First-principles data

Compound; Symmetry; Case; Method; Remark; Volume [Å³ per atom]
In4AlP3Sb2; I-4m2; -; vdW-DF2; -; 31.3
WMn2Ge; P4/mmm; +0.75% (001) biaxial strain; SevenNet-0 (machine-learned potential); doubtful: it relaxed to a cell whose proportions differ from the given one's by over 8%; 13.3